| compound | symmetry | theory | remark | heat of formation [eV per atom] |
|---|---|---|---|---|
| Cu3In2GaSe6 | C2 | AM05 | doubtful: it includes the strain energy of another functional's geometry | -0.4 |